Crystal; Space group; Case; Functional; Result
Si₅C₃Ge₂; I4̄m2; (001)-plane biaxial strain: -1.6%; PET-OMAD-S (machine-learned potential); atomic volume 13.7 Å³/atom
AuCuGa₂O₄; P6̄m2; -; HSE06; electron band mass 0.44 m₀
GaGeP; P3m1; +4.5% shear deformation between [0001] and [112̄0]; Hartree-Fock+SOC; softest optical mode frequency at q = 0 (negative if unstable) 80.79 cm-1
Ba₃In₂Zn; P4/mmm; fixed Ba₃Mg₂Zn cell; AM05; calculated VBM–CBM gap 0.00 eV
NbCo4Ga; F-43m; -; PBEsol; "DOS within ~0.2 eV of EF 1.163 states/eV per atom; isotropic shear modulus μ (Hill approximation) 92.52 GPa; Hill Young's modulus EH 246.3 GPa; elastic tensor component C11 341.6 GPa; elastic tensor component C12 193.1 GPa; elastic tensor component C44 107.2 GPa"
Cu₂GeS₂Se; Imm2; (001)-plane biaxial strain: +0.5%; HISS; atomic volume 19.6 Å³/atom
HgSbP; Cm; -1.6% strain applied along the [010] axis; r2SCAN; calculated VBM–CBM gap 0.00 eV
ZrHf2S2Se4; P3m1; -; HSE06+D3(BJ); softest optical mode frequency at q = 0 (negative if unstable) 23.41 cm-1